{"formula": "DyFeO3(100)", "sg": "Pnma", "xc": "the study of adsorption in HSE06+D4 (starting from r2SCAN's structures)", "HSE06-D4 Ead of H [eV]": -0.82}
{"formula": "K2AuHg(10-1)", "sg": "P2_1/m", "xc": "the study of adsorption in HSE06+D4 (starting from r2SCAN's structures)", "HSE06-D4 Ead of H [eV]": 0.13}
{"formula": "TaNb2Au(001)", "sg": "Cmmm", "xc": "the study of adsorption in HSE06+D4 (starting from r2SCAN's structures)", "HSE06-D4 Ead of H [eV]": -0.85, "energy of adsorption of CH3 from the D4-corrected HSE06 hybrid functional [eV]": 0.83, "hydrogen adsorption energy minus CH3 adsorption energy from HSE06 with the D4 dispersion correction [eV]": -1.68}
{"formula": "SrNb2O4(010)", "sg": "Pbcm", "xc": "the study of adsorption in HSE06+D4 (starting from r2SCAN's structures)", "remark": "at this coverage", "HSE06-D4 Ead of H [eV]": 0.29}
{"formula": "TiWP2", "sg": "Imm2", "case": "(001) surface", "xc": "the study of adsorption in HSE06+D4 (starting from r2SCAN's structures)", "HSE06-D4 Ead of H [eV]": -1.30}
{"formula": "YZr3N4", "sg": "Pm-3m", "case": "(100) surface", "xc": "the study of adsorption in HSE06+D4 (starting from r2SCAN's structures)", "HSE06-D4 Ead of H [eV]": -0.60}
{"formula": "ScTi4N6(10-1)", "sg": "C2/m", "xc": "the study of adsorption in HSE06+D4 (starting from r2SCAN's structures)", "HSE06-D4 Ead of H [eV]": -0.53, "HSE06-D4 Ead of Cl [eV]": -1.57, "HSE06-D4 adsorption energy of H relative to that of Cl [eV]": 1.04}
{"formula": "Rb4HgSe3", "sg": "Cc", "case": "(010) surface", "xc": "the study of adsorption in HSE06+D4 (starting from r2SCAN+rVV10's structures)", "HSE06-D4 Ead of H [eV]": 0.50}
{"formula": "Ti6GaC(3-2-12)", "sg": "R-3", "xc": "the study of adsorption in HSE06+D4 (starting from r2SCAN's structures)", "HSE06-D4 Ead of H [eV]": -1.15, "HSE06-D4 Ead of S [eV]": -4.28, "HSE06-D4 adsorption energy of H relative to that of S [eV]": 3.13}
{"formula": "TlGe3SbTe5", "sg": "R3m", "case": "(11-20) surface", "xc": "the study of adsorption in HSE06+D4 (starting from r2SCAN+rVV10's structures)", "remark": "at this coverage", "HSE06-D4 Ead of H [eV]": 0.58}
{"formula": "Sc2Hf3BN4", "sg": "C2/m", "case": "(301) surface", "xc": "the study of adsorption in HSE06+D4 (starting from r2SCAN's structures)", "HSE06-D4 Ead of H [eV]": -0.771}
{"formula": "ZnAlSbTe", "sg": "R3m", "case": "(11-20) surface", "xc": "the study of adsorption in HSE06+D4 (starting from r2SCAN+rVV10's structures)", "HSE06-D4 Ead of H [eV]": 0.38}
{"formula": "CaRu4B4(112)", "sg": "I4_1/acd", "xc": "the study of adsorption in HSE06+D4 (starting from r2SCAN's structures)", "HSE06-D4 Ead of H [eV]": -1.083}
{"formula": "HfZr3N4", "sg": "Cmmm", "case": "(201) surface", "xc": "the study of adsorption in HSE06+D4 (starting from r2SCAN's structures)", "HSE06-D4 Ead of H [eV]": -0.46, "HSE06-D4 Ead of Cl [eV]": -2.57, "HSE06-D4 adsorption energy of H relative to that of Cl [eV]": 2.11}
{"formula": "HfTi5N5", "sg": "C2/m", "case": "(010) surface", "xc": "the study of adsorption in HSE06+D4 (starting from r2SCAN's structures)", "HSE06-D4 Ead of H [eV]": -0.79, "HSE06-D4 Ead of Cl [eV]": -2.61, "HSE06-D4 adsorption energy of H relative to that of Cl [eV]": 1.83}
{"formula": "AgMg2InTe4", "sg": "I-42m", "case": "(001) surface, slab: large", "xc": "the study of adsorption in HSE06+D4 (starting from r2SCAN+rVV10's structures)", "remark": "at this coverage", "HSE06-D4 Ead of H [eV]": 1.33}
{"formula": "SrAg2Au4(110)", "sg": "I4/mmm", "xc": "the study of adsorption in HSE06+D4 (starting from r2SCAN's structures)", "HSE06-D4 Ead of H [eV]": -0.13, "HSE06-D4 Ead of Cl [eV]": -1.55, "HSE06-D4 adsorption energy of H relative to that of Cl [eV]": 1.42}
{"formula": "MgZn3S4", "sg": "I-42m", "case": "(102) surface, slab: large", "xc": "the study of adsorption in HSE06+D4 (starting from r2SCAN's structures)", "HSE06-D4 Ead of H [eV]": 1.91}
{"formula": "MgRuB(111)", "sg": "Fddd", "xc": "the study of adsorption in HSE06+D4 (starting from r2SCAN's structures)", "remark": "on one of two sides that nearly tie", "HSE06-D4 Ead of H [eV]": -1.22}
{"formula": "ZnBeO2", "sg": "Pna21", "case": "(010) surface, slab: large", "xc": "the study of adsorption in HSE06+D4 (starting from r2SCAN's structures)", "HSE06-D4 Ead of H [eV]": 1.08}
{"formula": "Cu3AsTe4(111)", "sg": "P-43m", "case": "slab: large", "xc": "the study of adsorption in HSE06+D4 (starting from r2SCAN's structures)", "HSE06-D4 Ead of H [eV]": -0.21, "energy of adsorption of CO from the D4-corrected HSE06 hybrid functional [eV]": -0.75, "hydrogen adsorption energy minus CO adsorption energy from HSE06 with the D4 dispersion correction [eV]": 0.53}
{"formula": "Mo5As4", "sg": "I4/m", "case": "(001) surface", "xc": "the study of adsorption in HSE06+D4 (starting from r2SCAN's structures)", "HSE06-D4 Ead of H [eV]": -1.00}
{"formula": "CaCu5", "sg": "P6/mmm", "case": "(10-10) surface", "xc": "the study of adsorption in HSE06+D4 (starting from r2SCAN's structures)", "HSE06-D4 Ead of H [eV]": -0.39}
{"formula": "β-MoB2", "sg": "R-3m", "case": "(10-14) surface", "xc": "the study of adsorption in HSE06+D4 (starting from r2SCAN's structures)", "HSE06-D4 Ead of H [eV]": -1.07, "HSE06-D4 Ead of S [eV]": -2.34, "HSE06-D4 adsorption energy of H relative to that of S [eV]": 1.27}